Computed values

* Ag$_{2}$AsMg$_{2}$P in P4mm, tetragonal, superlattice with a 1 + 1 repeat: mTASK directional harmonic mean hole mass ⟨1/m$_{h}$*⟩⁻¹ 0.116 m₀
* CrFeIr$_{2}$ in P2/m, monoclinic, superlattice with a 2 + 2 repeat: SevenNet-0 (machine-learned potential) E$_{f}$ -0.22 eV atom⁻¹
* bismuth indate in P6$_{3}$/mmc, hexagonal: HSE calculated energy band gap 2.14 eV
* AuCuTi in P6/mmm, hexagonal, superlattice with a 2 + 2 repeat: SCAN+rVV10 average DOS within approximately ±0.4 eV of the Fermi level 0.657 states/eV per atom
* CoMn$_{2}$NiSi$_{2}$ in Pmc2$_{1}$, orthorhombic, superlattice with a 1 + 1 repeat: GGA-PBEsol mean atomic volume 11.4 Å^3/atom
* Li2MnBr2Cl2 in Pmm2, 2 + 2 superlattice: GGA-PBEsol mass density 3.389 g/cc, average nearest-neighbor distance ⟨d$_{NN}$⟩ 2.561 Å, a-axis lattice constant 3.711 Å, unit cell dimension b 10.61 Å, lattice constant c 7.458 Å, average nearest-neighbor distance around Br (CN = 4) 2.666 Å
* antiperovskite AlCY$_{3}$: r²SCAN E$_{f}$ -0.58 eV atom⁻¹
* HfSSe$_{2}$TaTe in Pm, monoclinic, superlattice with a 1 + 1 repeat: HSE (remark: doubtful: it includes the strain energy of another functional's geometry) E$_{f}$ -1.08 eV atom⁻¹
* SSeTa$_{2}$Te$_{6}$Zr$_{2}$ in P3m1, trigonal, superlattice with a 1 + 1 repeat: r²SCAN average DOS within approximately ±0.4 eV of the Fermi level 0.417 states/eV per atom
* tantalum diselenide, two-dimensional (2D) nanosheet, 2L, θ = 0°, Se aligned over a deeper Se atom: r2SCAN+D3(BJ) a-axis lattice constant 3.488 Å, average nearest-neighbor distance ⟨d$_{NN}$⟩ 2.591 Å, thickness between the outermost atoms 9.545 Å, interlayer separation d (center to center) 6.280 Å
* Nb$_{6}$STe in Pm$\bar{3}$, cubic, superlattice with a 1 + 1 repeat: HSE average DOS within approximately ±0.4 eV of the Fermi level 0.449 states/eV per atom
* LiSmTe$_{2}$ in R$\bar{3}$m, rhombohedral: r²SCAN net magnetization 1.27 μB/atom